At the r²SCAN level, Si: the Si(001) surface with 3 Ge and 2 H added, and 1 Si removed, structure 754a42 shows an energy from the start of -0.08 eV.